Simulation summary

According to VASP (rev-vdW-DF2), ATO-type SiO2 at 230 K and 3.5 bar (10% Kr in Ar, emptied to 0.02 bar) has a working capacity of 0.143 mmol/g.